crystal & theory & remark & result \\
\hline
P-3m1 SiTe2(10-10) on Fd-3m TiW(111) [bcc (111)] & r2SCAN+rVV10 & - & work of separation (WoS) 3.60 J/m2; shortest interatomic distance across the interface 2.47 Å; ΔΦ (SiTe2 relative to TiW) 1.08 eV \\
Pm-3m SrHg(110) on F-43m AlAs(110) & r2SCAN+rVV10 & this method failed a lab check: work of separation & work of separation (WoS) 1.43 J/m2 \\
Cr(110) on Pd2Si(10−11) (Fe2P structure) & r2SCAN+rVV10 & - & interfacial cleavage energy 3.29 J/m2; W_adh (upper limit 2 × metal surface energy) 3.29 J/m2; equilibrium wetting angle θeq 87 degrees; metal–substrate distance 2.01 Å \\
P63/mmc Ti2GaC(0001) on C2/c Ta2O5(110) & r2SCAN+rVV10 & this method failed a lab check: work of separation & work of separation (WoS) 3.06 J/m2 \\
cubic Ca3SnO (110) grown on orthorhombic Ba2ZnSb2 (010) & r2SCAN+rVV10 & - & work of separation (WoS) 0.51 J/m2; shortest interatomic distance across the interface 3.17 Å; interfacial dipole -0.15 eV \\
tetragonal WSi2 (001) grown on cubic GeTe (100) & r2SCAN+rVV10 & this method failed a lab check: work of separation & work of separation (WoS) 1.56 J/m2 \\
cubic TmMg (110) grown on tetragonal FeGa3 (101) & r2SCAN+rVV10 & this method failed a lab check: work of separation & work of separation (WoS) 2.90 J/m2 \\
Sc(0001) on Ta-ended Ta2B(001) (CuAl2 structure) & r2SCAN+rVV10 & - & interfacial cleavage energy 3.44 J/m2; W_adh (upper limit 2 × metal surface energy) 3.00 J/m2; equilibrium wetting angle θeq 0 degrees; metal–substrate distance 2.59 Å \\
Rh (001) on top of NaF (001) & r2SCAN+rVV10 & this method failed a lab check: a work of adhesion's change between two substrates & interfacial cleavage energy 0.47 J/m2; W_adh (upper limit 2 × metal surface energy) 0.47 J/m2; equilibrium wetting angle θeq 148 degrees \\
rhombohedral As (0001) grown on cubic Ca3SnO (110) & r2SCAN+rVV10 & this method failed a lab check: work of separation & work of separation (WoS) 0.85 J/m2 \\
InSe (0001) [P63/mmc] grown on orthorhombic Ta3N5 (001) & r2SCAN+rVV10 & - & work of separation (WoS) 0.45 J/m2; shortest interatomic distance across the interface 2.95 Å; interfacial dipole -0.43 eV \\
tetragonal Ni3P (110) grown on tetragonal InGaSb2 (100) [zincblende (110)] & r2SCAN+rVV10 & this method failed a lab check: work of separation & work of separation (WoS) 1.44 J/m2 \\